When ordered IrCoSi0.5Ge0.5 (P4mm, no. 99) (1 + 1 superlattice) is calculated with r²SCAN, the density is 12.97 g/cm³, the mean distance to the nearest neighbour is 2.355 Å, the lattice constant a is 3.603 Å, the lattice constant c is 5.948 Å, the mean distance from Si to its 9 nearest neighbours is 2.447 Å and the mean distance from Ge to its 9 nearest neighbours is 2.492 Å.

We ran r²SCAN on Hf2Sc2IrNi2Zn (R3m, no. 160) (4 + 4 superlattice) and found that its density is 10.20 g/cm³, its mean distance to the nearest neighbour is 2.710 Å, its lattice constant a is 4.523 Å, its lattice constant c is 45.31 Å, its mean distance from Sc to its 14 nearest neighbours is 2.981 Å and its mean distance from Hf to its 14 nearest neighbours is 2.977 Å.

When Ca2La2Zn2Al (R3m) (4 + 4 superlattice) is calculated with r²SCAN, the density is 4.282 g/cm³, the mean distance to the nearest neighbour is 3.146 Å, the lattice constant a is 5.228 Å, the lattice constant c is 50.69 Å, the mean distance from Ca to its 7 nearest neighbours is 3.265 Å and the mean distance from La to its 7 nearest neighbours is 3.271 Å.

When Zr2Cu2SiGeP2 (P21/m) (2 + 2 superlattice) is calculated with r²SCAN, the density is 6.345 g/cm³, the mean distance to the nearest neighbour is 2.511 Å, the lattice constant a is 7.207 Å, the lattice constant b is 3.606 Å, the lattice constant c is 9.512 Å and the β of the conventional cell is 90.00 °.